DFT results

At the PBEsol level, the (11-24) facet of hexagonal LaOsSiH2 (P63/mmc, no. 194) shows an E_surf of 1.35 J m⁻².
According to r2SCAN, the (11-26) facet of trigonal Mg3ZrSn4I18 (P3, no. 143) has an E_surf of 0.10 J m⁻².
At the r2SCAN level, the (0001) facet of rhombohedral silver tantalate (AgTaO3) (R-3, no. 148) shows an E_surf of 0.41 J m⁻².
According to r2SCAN+rVV10, the (1 1 0) facet of orthorhombic Ni2Mn2Th5N9 (Immm, no. 71) has an E_surf of 1.82 J m⁻².